DFT results

We ran PBEsol+U on a sheet of Br4FeMn and found that its largest spin moment on one atom is 4.586 μB.

When Chevrel-phase BaMo6S8 ((0001) in-plane biaxial strain of +1.6%) is calculated with DFT-PBEsol, the strain normal to the (0001) plane is -0.502 %.